Compound & Symmetry & Theory & Result \\
\hline
BaSrCoO4 & P2_1/m, No. 11 & r2SCAN+U & electron mass (at 12° from c) 39 m_e \\
C12H24Si3 & Fdd2, No. 43 & r2SCAN+rVV10 & electron mass (along c) 1.7 m_e; electron mass (along a) 9.4 m_e; electron mass (along b) 19 m_e \\
GaNbF6 & R-3, No. 148 & DFT (r2SCAN) & electron mass (in the ab plane) 8.1 m_e; electron mass (along c) 5.7 m_e \\
K10O3Br4 & I4/mmm & r2SCAN+rVV10 & electron mass (in the ab plane) 0.41 m_e; electron mass (along c) 0.47 m_e \\
KCmGeS4 & P2_1, No. 4 & r2SCAN+rVV10 & electron mass (along b) 0.74 m_e; electron mass (at 5° from a) 1.8 m_e; electron mass (at 5° from the normal to the ab plane) 10 m_e \\
MgCuP & P4/nmm & DFT (r2SCAN) & electron mass (in the ab plane) 0.43 m_e; electron mass (along c) 0.69 m_e \\
AgSeO4 & C2/c, No. 15 & DFT (r2SCAN) & electron mass (at 8° from c) 4.3 m_e; electron mass (along b) 7.3 m_e; electron mass (at 8° from the normal to the bc plane) 10 m_e \\
K2Co3ScF12 & C2/m, No. 12 & r2SCAN+U & electron mass (along a) 12 m_e; electron mass (along b) 34 m_e \\
Al2S2IBr & Cm, No. 8 & r2SCAN+rVV10 & electron mass (along b) 0.22 m_e; electron mass (at 5° from c) 1.9 m_e; electron mass (at 5° from the normal to the bc plane) 14 m_e \\
lanthanum silver oxysulfide & Pcca, No. 54 & DFT (r2SCAN) & electron mass (along a) 1.4 m_e; electron mass (along b) 1.5 m_e; electron mass (along c) 3.8 m_e \\
Au3PoO6 & C2/m, No. 12 & DFT (r2SCAN) & electron mass (along b) 0.27 m_e; electron mass (at 20° from [101]) 0.87 m_e; electron mass (at 20° from [10−1]) 4.9 m_e \\
KGe3AsP2 & Pmc2_1, No. 26 & r2SCAN+rVV10 & electron mass (along c) 0.38 m_e; electron mass (along a) 0.49 m_e; electron mass (along b) 0.72 m_e \\